Calculations on the reaction O-TiBr3* + H2O → O-TiBr2(OH)* + HBr (co-reactant's ligand exchange; following O-H* + TiBr4 → O-TiBr3* + HBr; the grafted Ti is bonded to one O of the surface) on hydroxylated α-cristobalite SiO2(101) (single silanols, 4.9 OH/nm²) (1.63 nm² cell) with transition-state theory on RPBE//r2SCAN+rVV10 (remark: r2SCAN+rVV10 missed its lab check on barriers) yield a log10 of the gas-surface reaction rate per available site (s⁻¹) at a reactant partial pressure of 1 Torr and 100 °C of -5.1, a log10 of the gas-surface reaction rate per available site (s⁻¹) at a reactant partial pressure of 1 Torr and 200 °C of -3.9, a log10 of the gas-surface reaction rate per available site (s⁻¹) at a reactant partial pressure of 1 Torr and 300 °C of -3.2, a log10 of the gas-surface reaction rate per available site (s⁻¹) at a reactant partial pressure of 1 Torr and 400 °C of -2.6, a log10 of the rate constant (s⁻¹) for reaction from the adsorbed state at 100 °C of 3.5 and a log10 of the rate constant (s⁻¹) for reaction from the adsorbed state at 200 °C of 5.3.